DFT results

## SrCaCu2O4 (space group P4/mmm, #123)
r2SCAN results
minimum plasma energy over polarizations: 0.43 eV
fraction of incident solar radiation absorbed by a flat surface: 55 %
−ε′/ε″ (633 nm): 0.00
R at 633 nm: 36 %
ΔR between polarizations at 633 nm: 33 points

## ZrRu2Be (space group Fm-3m, #225), wavelength: 633, thickness: 10
r2SCAN results
minimum plasma energy over polarizations: 5.06 eV
R at 633 nm: 57 %
−ε′/ε″ (633 nm): 0.38
L*: 76
CIE a*: 5
b*: 9

## Sr4NiAg (space group Pmc21)
r2SCAN results
minimum plasma energy over polarizations: 2.52 eV
fraction of incident solar radiation absorbed by a flat surface: 37 %
−ε′/ε″ (633 nm): 0.84
R at 633 nm: 62 %
luminous transmittance in daylight (10 nm film): 47 %
ΔR between polarizations at 633 nm: 2 points

## CaInSn2 (space group P4/mmm, #123), wavelength: 633, thickness: 10
PBEsol results
minimum plasma energy over polarizations: 6.86 eV
R at 633 nm: 79 %
−ε′/ε″ (633 nm): 1.28
L*: 90
CIE a*: 0.00
b*: 1

## Li3Mg2Pd3Ge3 (space group P3m1, #156), wavelength: 532, thickness: 10
PBEsol results
minimum plasma energy over polarizations: 4.72 eV
ratio of the second-largest to the largest principal plasma energy: 1
energy width ΔE of the transparent range above the lowest plasmon resonance: 0.00 eV
R at 532 nm: 56 %
−ε′/ε″ (532 nm): 1.27
L*: 83

## NiPdTe (space group Pnma, #62)
r2SCAN results
minimum plasma energy over polarizations: 3.18 eV

## NaRe2O6 (space group Fm-3m, #225), wavelength: 633, thickness: 10
r2SCAN results
minimum plasma energy over polarizations: 6.10 eV
energy width ΔE of the transparent range above the lowest plasmon resonance: 0.90 eV
R at 633 nm: 93 %
−ε′/ε″ (633 nm): 9.77
L*: 94
CIE a*: -19

## MgIn2Te3 (space group I4/mmm, #139), wavelength: 700, thickness: 10
r2SCAN+rVV10 results
minimum plasma energy over polarizations: 2.68 eV
energy width ΔE of the transparent range above the lowest plasmon resonance: 0.08 eV
R at 700 nm: 26 %
−ε′/ε″ (700 nm): 0.00
L*: 71
CIE a*: -4